Computed values

crystal  symmetry  case  method  emission width at 300 K (hole capture at charge -1) [eV]
ordered Mg0.5Cd0.5SiAs2  I-4  Fe on the Mg site (Fe_Mg)  r2SCAN with HSE06 band edges  0.19